1. gaseous Hf(SH)4, name: tetrakis(sulfanyl)hafnium: binary-encounter-Bethe (BEB) theory on G0W0 levels//ωB97X-D3(BJ) (remark: not checked against measurements) total electron impact ionisation cross-section at 100 eV 19.9 Å², total electron impact ionisation cross-section at 200 eV 14.9 Å², total electron impact ionisation cross-section at 500 eV 8.32 Å², total electron impact ionisation cross-section at 1000 eV 4.94 Å²
2. hydroxylated α-Al2O3(0001), with 15.3 bridging OH per nm², those unreacted O-H bonds that were held in place (17 per cell) around the step O-H* + SiMe2(NMe2)2 → O-SiMe2(NMe2)* + HNMe2, 1.4 nm² cell: finite-field PBEsol (remark: not checked against measurements; each bond is taken as a local mode) combined infrared band strength of their stretches prior to the step, for polarisation normal to the surface 85 km/mol
3. substitutional yttrium (Y_Hf) near the interface in an amorphous HfO2-on-InGaZn4O7 stack, both layers amorphous, a-HfO2 side, 0.7 Å from interface 1, site with 5 O nearest neighbors: HSE06 (remark: one site in one model; this method missed its lab check) isotropic hyperfine coupling constant A_iso of the 17O nucleus with the most spin density, charge state 0 -45.0 MHz
4. B-niobium pentoxide (#15), tungsten interstitial (W_i): DD-RSH-CAM (remark: a lower state may be missing; an unsure finite-size correction; the guest may have taken a host atom's site; this method missed its lab check on levels) emission linewidth at 300 K for hole capture by the +5 charge state 0.83 eV